First-principles data

With rev-vdW-DF2, we obtain for cyclo[C(CH2)CHCHCHCH]* → cyclo[C(CH)CHCHCHCH]* + H* on Rh(211) (remark: this method missed its lab check) an Ea from the adsorbed reactant of 0.77 eV and a transition-state level on the energy profile, with the gas-phase reactant as zero of -2.95 eV.